First-principles data

HSE06 on r2SCAN geometries run on amorphous mixed oxide of indium, gallium and zinc in the atomic proportions 3:2:1, O atom (bonded to 3 In and 1 Ga at 1.95 to 2.56 Å), defect-free, melt-quenched sample 5 (remark: such values missed their lab check; a learned potential made the glass) finished: NQCC C_Q for ¹⁷O = -2.15 MHz
DFT (r2SCAN) run on Co solute at the Σ9(114)[11̄0] STGB in fcc Ir, solute on the Ir site 1.6 Å away from the interface plane, boundary area of 1.25 nm² per solute atom (remark: this method missed its lab check) finished: solute binding energy relative to a substitutional site in bulk Ir, negative if bound = -0.10 eV
ωB97M-V/SMD//B3LYP-D4 run on acid hydrolysis of the Si–N bond in the silicon nitride cluster model Si(NH₂)₃-NH₂ by H₃O⁺ in aqueous solution, no further explicit waters, etchant at 1 mol/L, associative path (remark: this method missed its lab check; with so few waters the separated reactants lie too high, so the etchant seems too reactive) finished: ΔG(separated reactants → reactant complex) at 25 °C = -95.4 kJ/mol, G(TS1) − G(separated reactants) for Si–O bond formation with H transfer at 25 °C = -33.3 kJ/mol, ΔG(INT) vs. separated reactants (adduct, 25 °C) = -159.9 kJ/mol, G_rel(TS2) at 25 °C (Si–N bond rupture, isolated reactants = 0) = -124.0 kJ/mol, Gibbs free energy of the product complex relative to the separated reactants at 25 °C = -146.8 kJ/mol
hybrid DFT (HSE06) run on HfO2 in Pca21, In on Hf's site, net spin 2 μB at charge +1 and 1 μB at charge 0 (remark: the same atoms are lower as another defect; from an extrapolated curve; such barriers missed their lab check, and real ones can be far lower) finished: hole capture barrier from Marcus theory (initial charge state 0) = 0.10 eV